PET-MAD-S 1.6+D3(BJ) (machine-learned potential) predicts that an Al5P2As3(1 0 0) slab (space group I-4m2, #119) (5.9 Å thick film) has a surface energy of 1.09 J/m2.
DFT (PBEsol) predicts that an In2AuSb3(0 1 0) slab (space group Imm2, #44) (20.9 Å thick film) has a surface energy of 0.45 J/m2.
DFT-LDA gives the (100) surface of CsAg3S2 (space group C2/m) (7.3 Å film) (remark: doubtful: it includes the strain energy of another functional's geometry) a surface energy of 0.69 J/m2.
PET-MAD-S 1.6 (machine-learned potential) gives the (110) surface of rock-salt CaTe (space group Fm-3m) (6.7 Å film) a surface energy of 0.75 J/m2.
DFT-LDA predicts that an Ag2Se(1 0 0) slab (space group Cmcm, #63) (9.0 Å thick film) has a surface energy of 0.32 J/m2.
DFT (PBE) gives the (100) surface of VWN2 (space group Imm2) (7.1 Å film) a surface energy of 2.57 J/m2.
DFT (PBE) predicts that an OsSbS(0 0 1) slab (space group P2_1/c, #14) (5.8 Å thick film) (remark: doubtful: it includes the strain energy of another functional's geometry) has a surface energy of 1.25 J/m2.
MACE-MPA-0 (machine-learned potential) gives a Ti3CN2(1 0 0) slab (space group P2_1/m, #11) (10.5 Å thick film) a surface energy of 3.01 J/m2.
SevenNet-l3i5 (machine-learned potential) predicts that a WMnCo2P2(1 0 0) slab (space group Pmn2_1, #31) (7.1 Å thick film) has a surface energy of 2.08 J/m2.
DFT (PBE) predicts that the (11-20) surface of MgZnSe2 (space group P3m1) (8.3 Å film) has a surface energy of 0.32 J/m2.
optB86b-vdW gives a 2H-AlN(10-10) slab (8.1 Å thick film) (remark: doubtful: it includes the strain energy of another functional's geometry) a surface energy of 2.50 J/m2.
DFT (PBE) gives a MgHg2S2Se(11-20) slab (space group P3m1, #156) (6.4 Å thick film) a surface energy of 0.28 J/m2.
As measured, the (110) surface of ZnTe (F-43m) has a surface energy of 0.56 J/m² ((110) face, fracture energy, fracture experiments). Stillinger-Weber (force field) gives the (110) surface of ZnTe (space group F-43m) (10.7 Å film) a surface energy of 0.72 J/m2.
DFT (PBE) predicts that the (10-10) surface of hcp Ru (space group P63/mmc) (9.3 Å film) has a surface energy of 3.01 J/m2.
DFT-LDA predicts that a rutile SnO2(1 1 0) slab (space group P4_2/mnm, #136) (13.5 Å thick film) (remark: doubtful: it includes the strain energy of another functional's geometry) has a surface energy of 1.40 J/m2.
SevenNet-l3i5 (machine-learned potential) predicts that a face-centered cubic Rh(1 1 1) slab (4.4 Å thick film) has a surface energy of 1.68 J/m2.